DFT results

alpha-quartz SiO2 [P3221], Ge on Si's site next to interstitial H, charge 0, spin 1/2, about C1 symmetry, nucleus: O with 2 Si at 1.61 to 1.62 Å, 3.25 Å from the atom with the most spin
functional: r2SCAN on HSE06 geometries
remark: this charge is never the stable one; in a test radical the isotropic part was over 25% off the all-electron value
isotropic ¹⁷O HFCC: -7.85 MHz
b(¹⁷O) in A∥ = a + 2b: -1.52 MHz